Computed values

Calculations on a Zn atom (bonded to 3 O and 1 H; to 4 O without the defect; 1.72 Å from the defect) at an O vacancy holding one H (charge +1; as H on metal; the missing O was bonded to 2 Ga and 1 Zn; nearest metals Ga at 1.7 Å, Zn at 1.8 Å, Ga at 2.1 Å, Zn at 3.6 Å and In at 3.6 Å) in a-InGaZnO₄ (cooling rate 3 K/ps) with HSE06 on r2SCAN geometries (remark: such values missed their lab check; a learned potential made the glass; includes a lasting rearrangement of the glass) yield a ⁶⁷Zn NQCC (C_Q) of 24.3 MHz.